PbLiRb2F6 (space group #166)
functional: r2SCAN meta-GGA
Bader volume averaged over Rb sites: 26.2 Å3
Bader volume averaged over Li sites: 3.2 Å3
Bader volume averaged over Pb sites: 17.4 Å3
Bader volume averaged over F sites: 17.1 Å3

Mo2MgLa4O12 (space group #2)
functional: r2SCAN+U
Bader volume averaged over La sites: 18.0 Å3
Bader volume averaged over Mg sites: 4.7 Å3
Bader volume averaged over Mo sites: 9.1 Å3
Bader volume averaged over O sites: 13.7 Å3

NbW (space group Fd-3m)
functional: r2SCAN meta-GGA
Bader volume averaged over Nb sites: 14.7 Å3
Bader volume averaged over W sites: 18.8 Å3

LaTi4P6O24 (space group #1)
functional: r2SCAN+U
Bader volume averaged over La sites: 19.7 Å3
Bader volume averaged over Ti sites: 7.1 Å3
Bader volume averaged over P sites: 2.7 Å3
Bader volume averaged over O sites: 15.5 Å3

AlFeLiF6 (space group #102)
functional: r2SCAN+U
Bader volume averaged over Li sites: 3.0 Å3
Bader volume averaged over Fe sites: 9.6 Å3
Bader volume averaged over Al sites: 3.0 Å3
Bader volume averaged over F sites: 13.1 Å3

PuCuBaS3 (space group #63)
functional: r2SCAN meta-GGA
Bader volume averaged over Ba sites: 26.4 Å3
Bader volume averaged over Cu sites: 13.6 Å3
Bader volume averaged over Pu sites: 19.9 Å3
Bader volume averaged over S sites: 28.1 Å3

Rh8CoFe2 (space group #12)
functional: r2SCAN meta-GGA
Bader volume averaged over Fe sites: 10.1 Å3
Bader volume averaged over Co sites: 10.4 Å3
Bader volume averaged over Rh sites: 14.5 Å3

AlRuCrV (space group #216)
functional: r2SCAN meta-GGA
Bader volume averaged over V sites: 10.3 Å3
Bader volume averaged over Cr sites: 13.0 Å3
Bader volume averaged over Ru sites: 23.4 Å3
Bader volume averaged over Al sites: 7.2 Å3